Ca5Ni2Sb (I4/mcm) was studied in DFT (r2SCAN), where its bulk resistivity times mean free path along the axis where the product is largest equals 84.6 ×10⁻¹⁶ Ω m². Within DFT (r2SCAN), Cu2MnZn6 (C2/m, monoclinic) is found to have a bulk resistivity times mean free path along the axis where the product is largest of 17.8 ×10⁻¹⁶ Ω m². Within DFT (r2SCAN), Y2Au4In3 (P-3m1) is found to have a bulk resistivity times mean free path along the axis where the product is largest of 17.6 ×10⁻¹⁶ Ω m². C2PdSc4 (Cmcm, orthorhombic) was studied in DFT (r2SCAN), where its bulk resistivity times mean free path along the axis where the product is largest equals 38.3 ×10⁻¹⁶ Ω m² and its spin polarisation of the current equals -17 %.